Computed values

* GaOCl in Pmmn: r2SCAN+rVV10 density 4.23 g/cm³, cohesive energy 4.19 eV/atom
* Y₂Hf₄Mo₉Re₃ in P3̄m1: DFT-PBE density 11.57 g/cm³, energy above competing phases 21 meV/atom, cohesive energy 6.50 eV/atom, states at Fermi level 0.56 per eV per atom
* YCo₂B₂C in I4/mmm: DFT (r2SCAN) density 6.20 g/cm³, energy above competing phases 30 meV/atom, cohesive energy 6.02 eV/atom, states at Fermi level 0.40 per eV per atom
* RbScO₂ in P6₃/mmc: DFT (r2SCAN) density 4.61 g/cm³, energy above competing phases -27 meV/atom, cohesive energy 5.55 eV/atom
* LiThCu₂P₂ in P3̄m1: DFT (r2SCAN) density 7.36 g/cm³, energy above competing phases 58 meV/atom, cohesive energy 4.51 eV/atom, states at Fermi level 0.34 per eV per atom
* CsSiN₂H in C2/c: r2SCAN+rVV10 density 4.16 g/cm³, energy above competing phases -17 meV/atom, cohesive energy 4.34 eV/atom
* Ca₃Mg₄Si₄ in Cm: DFT (r2SCAN) density 2.25 g/cm³, cohesive energy 3.27 eV/atom
* BaSrY2Pd4 in Pmm2: DFT (r2SCAN) density 6.63 g/cm³, cohesive energy 4.29 eV/atom, states at Fermi level 0.59 per eV per atom
* TbNi₂P₂ in I4/mmm: DFT (r2SCAN) density 8.06 g/cm³, energy above competing phases -15 meV/atom, states at Fermi level 0.30 per eV per atom
* Ag₂HfCl₆ in P3̄1m: r2SCAN+rVV10 density 4.73 g/cm³, energy above competing phases 9 meV/atom, cohesive energy 3.83 eV/atom
* K₂HfI₆ in P3̄: rev-vdW-DF2 density 4.57 g/cm³
* Rb₂PtF₆ in P3̄m1: DFT (r2SCAN) density 5.45 g/cm³, energy above competing phases -73 meV/atom, cohesive energy 3.77 eV/atom
* KLiSiF₆ in P4₂/mmc: DFT (r2SCAN) density 2.80 g/cm³, cohesive energy 4.73 eV/atom
* RbLiO in P4/nmm: r2SCAN+rVV10 density 4.03 g/cm³, energy above competing phases 20 meV/atom, cohesive energy 3.32 eV/atom
* HgMo6S8 in R-3: DFT (r2SCAN) density 6.11 g/cm³, energy above competing phases 37 meV/atom, cohesive energy 4.60 eV/atom, states at Fermi level 0.55 per eV per atom
* LiY2Ru in Fm-3m: r2SCAN+rVV10 density 5.71 g/cm³, energy above competing phases 6 meV/atom, cohesive energy 4.47 eV/atom, states at Fermi level 0.63 per eV per atom